DFT results

According to HISS, a hafnium vacancy (V_Hf) in monoclinic hafnium(IV) oxide [P21/c, #14] (N↑ − N↓ equivalent to 0 μB at q = 0 and 1 μB at q = -1) (remark: a lower electronic state was found; the carrier changes its orbital on the way; one vibration describes it poorly; such barriers missed their lab check, and real ones can be far lower) has a ΔEb for e⁻ capture (Marcus), initial charge state 0 of 0.01 eV. According to a collision-limit estimate on PBE0-D3(BJ), the gas-phase reaction Y(vinyl)Cl2 → YCl2 + vinyl (remark: not checked against measurements) has a maximum possible log10 k∞ at 200 °C, k∞ in s⁻¹ of -18.0, a maximum possible log10 k∞ at 300 °C, k∞ in s⁻¹ of -11.6 and a maximum possible log10 k∞ at 400 °C, k∞ in s⁻¹ of -7.2. At the HSE level, phosphorus substituting for selenium in a free-standing black-phosphorus-like puckered SnSe monolayer (remark: depends on the cell's size; not checked against measurements) shows a formation energy when neutral (from black P and solid Se) of 1.84 eV. At the rev-vdW-DF2 level, Ru(PhEt)(chd) adsorbed on Ru(0001) precovered with 7.5 O per nm² (1.59 nm² cell, PhEt: ethylbenzene, chd: 1,3-cyclohexadiene) shows a net Bader charge of the adsorbate of 0.22 e, an adsorbate-induced work function change of -1.64 eV and a highest harmonic wavenumber of the adsorbate of 3099 cm^-1. According to r2SCAN ΔSCF on r2SCAN+rVV10 geometries, a surface O atom (bonded to 3 Al; accepting an H bond from O; 2.9 Å below the adsorbate-free surface's top heavy atom) beside reacted MeSO3H (split into CH3O3S (on Al) and H (on O)) on amorphous Al2O3 with 7.2 OH per nm² (coverage 0.90 per nm²) (remark: its lab check passed, but had no case like this; one small patch, and a learned potential made the glass; the surface is metastable, as it has a lower form; other products may be lower) has an O 1s binding energy (referenced to the vacuum level of the adsorbate-free surface, calibrated to one measured line) of 536.27 eV, a binding energy offset of the oxygen 1s photoemission peak from the substrate's own peak of 0.24 eV, an O 1s XPS shift due to initial-state effects, measured from the substrate's own peak of 0.16 eV and a final-state component of the O 1s CLS (referenced to the substrate line) of 0.08 eV. At the HISS + transition-state theory with r2SCAN prefactors level, H at an interstitial site in a-InGaZnO4 (model 3 (168 atoms/cell)) (remark: a learned potential made the glass; the activation energy is too high, to judge by measurements; the highest saddle's energy is only estimated) shows a lg(D / cm² s⁻¹) at 100 °C for q = +1 of -25.8, a lg(D / cm² s⁻¹) at 200 °C for q = +1 of -20.6, a lg(D / cm² s⁻¹) at 300 °C for q = +1 of -17.2 and a lg(D / cm² s⁻¹) at 400 °C for q = +1 of -14.9. According to rev-vdW-DF2, Al(N(CH3)2)(CH3) adsorbed on Mo(111) has a net Bader charge of the adsorbate of -0.03 e, a Δφ on adsorption at 1.2 nm² per adsorbate of -0.52 eV and a highest harmonic wavenumber of the adsorbate of 2971 cm^-1. According to rev-vdW-DF2, SiH2 on Si-terminated tetragonal MoSi2(112) (remark: this method missed its lab check) has an E_f (vs. SiH4(g), H2(g)) of -0.62 eV. At the PBEsol on HSE06 geometries level, the gold interstitial (Au_i) in β-trisilicon tetranitride (charge -2, spin 1/2, about Cs symmetry, nucleus: Si with 4 N at 1.74 to 1.79 Å, 2.92 Å from the atom with the most spin) (remark: this charge is never the stable one) shows an integrated spin magnetization in the atom's Voronoi volume of 0.008 electrons. According to RPBE//rev-vdW-DF2, CH3C(CH3)NH adsorbed on the (110) facet of Mo3Si with Si as the terminating layer (remark: the same calculation in rev-vdW-DF2 missed its lab check) has an E_ads (negative if bound) of -0.27 eV and a formation energy relative to CH4(g), NH3(g) and H2(g) of 3.20 eV. At the HSE06 on r2SCAN geometries level, an O atom (bonded to 3 In and 1 Zn at 1.88 to 2.38 Å) in a-In–Ga–Zn–O with cation ratio In:Ga:Zn = 2:1:2 (quenched, defect-free, sample ID 2) (remark: such values missed their lab check; a learned potential made the glass) shows an electric quadrupole coupling constant C_Q of the O-17 nucleus of 3.49 MHz. According to r2SCAN on HSE06 geometries, B on C's site next to interstitial O in 4H-SiC [P63mc] (4H polytype, charge 0, spin 1/2, on the hexagonal site of C, about Cs symmetry, nucleus: Si with 1 O at 1.85 Å, 3 C at 1.86 to 1.91 Å and 1 B at 2.09 Å, 2.09 Å from the atom with the most spin) (remark: this charge is never the stable one) has an integrated spin magnetization in the atom's Voronoi volume of 0.140 electrons.